The band of the bend of OH bonded to Si (mixed with the Si-O stretch of OH bonded to Si; the 2nd highest in wavenumber of 3 such; one mode per cell) at the reacting site after the step O-H* + SiPh(OMe)3 → O-SiPh(OMe)2* + MeOH on α-cristobalite SiO2(101) surface with 4.9 single silanol groups per nm² (A_cell = 1.6 nm²) was studied in DFT-PBEsol (remark: such values missed their lab check in r2SCAN+rVV10; another conformer than in r2SCAN+rVV10; the product may have lower forms), where its harmonic frequency equals 922 cm⁻¹.